HfNbMo2S8 (P-6m2) by GFN1-xTB (tight binding) -> density of states within about 0.4 eV of the Fermi energy 0.309 states/eV per atom
LaZnSb (P6₃/mmc, No. 194) by DFT (PBEsol) -> density of states within about 0.4 eV of the Fermi energy 0.479 states/eV per atom, Voigt–Reuss–Hill shear modulus 32.15 GPa, VRH Young's modulus 83.10 GPa, elastic constant C11 106.5 GPa, elastic constant C12 54.57 GPa, elastic constant C13 53.38 GPa
W2VSnS8 (Imm2), -2.25% biaxial strain in the (010) plane by r2SCAN+rVV10 -> density of states within about 0.4 eV of the Fermi energy 0.205 states/eV per atom, degree of spin polarisation around E_F 32.14 %, largest atomic spin magnetic moment 1.256 μ_B
Sc₄SiPS₂ (Cmme, No. 67) by DFT (PBEsol) -> density of states within about 0.4 eV of the Fermi energy 0.261 states/eV per atom, relative energy vs. I4̄m2 ordering 3.050 meV/atom
NbWC₂ (Pmm2, No. 25) by rev-vdW-DF2 -> density of states within about 0.4 eV of the Fermi energy 0.533 states/eV per atom
ScNi2Si3 (I4/mmm), +3% uniaxial strain along [100] by r2SCAN meta-GGA -> density of states within about 0.4 eV of the Fermi energy 0.466 states/eV per atom, E_strain 6.944 meV/atom, tension-positive uniaxial stress 5.499 GPa
Sb3Ga3N5As (P3m1), at 3 GPa by HSE06+D3(BJ) -> density of states within about 0.4 eV of the Fermi energy 0.166 states/eV per atom
LaCoAl4 (Cmcm) by vdW-DF3-opt2 -> density of states within about 0.4 eV of the Fermi energy 0.458 states/eV per atom
ZrRuCoGe (F4̄3m, No. 216) by r2SCAN meta-GGA -> density of states within about 0.4 eV of the Fermi energy 0.352 states/eV per atom, degree of spin polarisation around E_F 90.94 %, largest atomic spin magnetic moment 1.163 μ_B
Co₂Cu₅Ni₅ (C2/m, No. 12), -0.75% isotropic strain within the (001) plane by DFT (PBEsol) (remark: doubtful: the average over energy may be far from the value at the Fermi level itself, and can even change the other way) -> density of states within about 0.4 eV of the Fermi energy 1.081 states/eV per atom
SnTe₂ (Pa3̄, No. 205) by r2SCAN meta-GGA (remark: doubtful) -> density of states within about 0.4 eV of the Fermi energy 0.520 states/eV per atom
Ta₂WFe (P4/mmm, No. 123), AFM, alternating (001) planes by HISS -> density of states within about 0.4 eV of the Fermi energy 0.532 states/eV per atom, largest atomic spin magnetic moment 2.442 μ_B
TiNiAl₆ (C2, No. 5), -2.4% axial strain along [100] at fixed cross-section by r2SCAN+rVV10 -> density of states within about 0.4 eV of the Fermi energy 0.370 states/eV per atom, E_strain 5.842 meV/atom, tension-positive uniaxial stress -5.557 GPa
CrGa (I-4m2) by optB88-vdW -> density of states within about 0.4 eV of the Fermi energy 1.074 states/eV per atom, largest atomic spin magnetic moment 2.309 μ_B
BaLaFeRuO₆ (P4̄2c, No. 112) by r2SCAN meta-GGA -> density of states within about 0.4 eV of the Fermi energy 0.221 states/eV per atom, degree of spin polarisation around E_F -67.13 %, largest atomic spin magnetic moment 4.003 μ_B, relative energy vs. I4̄ ordering 23.84 meV/atom
Ta₃Si (I4̄, No. 82) by HSEsol -> density of states within about 0.4 eV of the Fermi energy 0.461 states/eV per atom
Cs₂RbHg₁₂As₉ (Cmmm, No. 65) by r2SCAN meta-GGA -> density of states within about 0.4 eV of the Fermi energy 0.334 states/eV per atom
YScZr₆Cu₄ (Pmm2, No. 25) by HSE06 hybrid DFT -> density of states within about 0.4 eV of the Fermi energy 0.723 states/eV per atom
BaIr2In9 (P6/mmm) by HSE06 hybrid DFT -> density of states within about 0.4 eV of the Fermi energy 0.163 states/eV per atom
NbW₂MoS₈ (Pmm2, No. 25), [001], [100] shear strain component = +2.4% by GFN1-xTB (tight binding) -> density of states within about 0.4 eV of the Fermi energy 0.390 states/eV per atom, E_strain 1.956 meV/atom, shear stress 1.540 GPa
Nb₂VN₃ (Cm, No. 8), +1.2% [100] uniaxial strain by TPSS -> density of states within about 0.4 eV of the Fermi energy 0.282 states/eV per atom
HfScRu (Pmmm) by r2SCAN meta-GGA -> density of states within about 0.4 eV of the Fermi energy 0.756 states/eV per atom
Pt2Al (Pmma), -2% biaxial strain in the (100) plane by r2SCAN meta-GGA -> density of states within about 0.4 eV of the Fermi energy 0.232 states/eV per atom, E_strain 14.73 meV/atom, mean in-plane stress (negative in compression) -8.144 GPa
La₄CoBi₂ (P2₁/m, No. 11) by HSE12 -> density of states within about 0.4 eV of the Fermi energy 0.516 states/eV per atom, structural energy difference relative to the I4/mmm form 52.90 meV/atom